Simulation summary

Q: What does r²SCAN give for Te replacing O (TeO) in monoclinic hafnium dioxide (space group P2_1/c, No. 14) (on the O site with 4 Hf neighbours at a mean 2.20 Å, net spin 1 μB at charge +3 and 0 μB at charge +2, in a metastable form at charge +2) (remark: it has rearranged away from the named sites; one charge is never the lowest (negative U); the host also self-traps holes; such barriers missed their lab check, and real ones can be far lower)?
A: The hole capture barrier Eb (classical, CCD, initial charge state q = +2) is 0.10 eV and the Marcus barrier for hole capture in charge state +2 is 0.05 eV.

Q: What does optB88-vdW//rev-vdW-DF2 give for the decomposition of surface-bound CH3I to surface-bound CH3 and iodine adatom on Ni(111) (remark: the same calculation in rev-vdW-DF2 missed its lab check)?
A: The forward activation barrier from the adsorbed reactant is 0.51 eV and the transition-state energy referenced to the vapour-phase reactant is -0.45 eV.